Calculated properties

GaSb, Br(Sb) | DFT-HSE06 (remark: an unsure finite-size correction; not converged with the cell's size; spin-orbit coupling matters here, and is left out) | E(0/+) - E_VBM 0.85 eV | E_CBM - E(0/+) 0.03 eV
GaAlSb₂ (No. 115), W(Al), an ordered alloy | DFT-HSE06 (remark: spin-orbit coupling matters here, and is left out; less sure for a partly filled d or f shell; a charge may not be stable) | E(-/0) - E_VBM 1.04 eV | E_CBM - E(-/0) 0.06 eV
HfZrO4 (P21), interstitial K, an ordered alloy | r²SCAN with HSE06 band edges + a polaron self-interaction correction (remark: a lower state may be missing; the carriers may be the host's own; the host's gap may be too narrow; the carriers probably lie mostly on the host's atoms) | E(0/+) - E_VBM 4.54 eV | E_CBM - E(0/+) 1.17 eV
B-Nb₂O₅ (No. 15), Ptᵢ | DFT-HSE06 (remark: a lower state may be missing; spin-orbit coupling matters here, and is left out; less sure for a partly filled d or f shell; the host's gap is unsure; this method missed its lab check) | E(2+/4+) - E_VBM 2.66 eV | E_CBM - E(2+/4+) 1.42 eV